DFT results

compound, space group, case, functional, volume per atom [Å³/atom]
ordered Ta0.6Nb0.4C, "Immm, no. 71", +1.5% biaxial strain in the (010) plane, DFT-r2SCAN, 11.4
Hf-Zn compound Hf8Zn, "I4/mmm, no. 139", at 3 GPa, DFT-PBEsol, 20.0
ordered Mg0.5Cd0.25Hg0.25Te, "I-4, no. 82", -, PET-OMat-S (machine-learned potential), 35.5
Sr-Ir-Pt-Ga compound Sr2IrPtGa4, "Amm2, no. 38", -1.5% biaxial strain in the (001) plane, DFT-PBEsol, 20.8